DFT results

a 3-atom Ti cluster on bare wurtzite ZnO(10-10) (lowest form found, including any reaction with the surface) was studied in r²SCAN+rVV10 (remark: may include a change of the surface itself; an atom lies within the surface; it reacts with the surface, and a lower structure may well be missing), where its shortest Ti-Ti distance within the cluster equals 3.25 Å, its net Hirshfeld spin moment on the cluster equals 0.0 μB and its adhesion energy against the free cluster frozen in this shape (positive if bound) equals 19.95 eV. a cluster of 5 Ti atoms on the bare RuAl(110) surface (lowest heaped or upright form) was studied in PBEsol, where its shortest Ti-Ti distance within the cluster equals 2.46 Å, its shortest distance to a surface Ru atom equals 2.28 Å, its net Bader charge on the cluster equals 2.58 e, its net Hirshfeld spin moment on the cluster equals 1.5 μB and its adhesion energy against the free cluster frozen in this shape (positive if bound) equals 15.05 eV.